Computed values

Crystal & Case & Theory & Remark & Decadic logarithm of the forward rate coefficient in s⁻¹ at 200 °C & Decadic logarithm of the forward rate coefficient in s⁻¹ at 300 °C & Decadic logarithm of the forward rate coefficient in s⁻¹ at 400 °C \\
\hline
the reaction Ru(PhEt)(chd)* → Ru(cyclo[CH2CHCHCHCHCH])(PhEt)* + H* on Ru(10-15) precovered with 1.2 PhEt per nm² & 1.69 nm² cell, PhEt: ethylbenzene, chd: 1,3-cyclohexadiene & harmonic transition-state theory on r2SCAN+rVV10//rev-vdW-DF2 & the same calculation in rev-vdW-DF2 missed its lab check on clean surfaces' barriers; an adsorbate's ring lies on the surface, and has nearly left its metal; may be too fast, as any rise to the separated fragments isn't counted & 10.4 & 10.9 & 11.3 \\